Simulation summary

DD-PBE0 predicts that an interstitial O2 molecule in amorphous In-Ga-Zn oxide (In:Ga:Zn = 3:2:1) (at a site beside a void where it rests at charge 0 as a triplet O2 molecule, with O bonded to no metal, and O bonded to In at 2.39 Å) (remark: a learned potential made the glass; not checked against measurements, and a related check on crystals missed; one site in one model) has a transition level below conduction band (0/-2) of 1.17 eV, a transition level below conduction band (0/-1) of 1.31 eV and a transition level below conduction band (-1/-2) of 1.03 eV.

r²SCAN + a Boltzmann size-effect model gives Al2Y (space group Fd-3m) ((110) top surface, current along [1-10], single crystal with fully diffuse surfaces) (remark: not checked against measurements; its bulk resistivity comes from a calculation that missed its lab check) a square-wire resistivity at 295 K (5 nm wide) of 60.2 μΩ cm, a square-wire resistivity at 295 K (10 nm wide) of 44.8 μΩ cm and a square-wire resistivity at 295 K (20 nm wide) of 36.4 μΩ cm.